{"formula": "ordered CoGa0.8Al0.2 (1 0 1)", "sg": "#123", "case": "5.6-Å-thick slab", "xc": "r2SCAN", "remark": "doubtful", "workfunction [eV]": 4.2}
{"formula": "ScPoBr", "sg": "#59", "case": "ultrathin sheet, 1-layer-thick film", "xc": "r²SCAN+D3(BJ)-ATM", "calculated minimum vertical band gap [eV]": 0.722}
{"formula": "Sr2ScZrO6", "sg": "P21/c", "xc": "MACE-MPA-0 (machine-learned potential)", "formation energy per atom [eV per atom]": -3.2}
{"formula": "V2MoCr", "sg": "#225", "xc": "LDA", "DOS within ~0.4 eV of EF [states/eV per atom]": 0.983}